Simulation summary

At the r2SCAN meta-GGA level, ordered ScTe0.5Se0.5 [P-6m2, no. 187] shows a mean atomic volume of 23.1 A^3/atom. According to HISS+SOC, Li5 Pd1 [P-62m, no. 189] has a mean atomic volume of 16.6 A^3/atom.